GGA-PBEsol run on GaIn5PAs5 (space group Cm, monoclinic) finished: formation energy referenced to the Cm phases of Ga6PAs5 and In6PAs5 = 6.975 meV per atom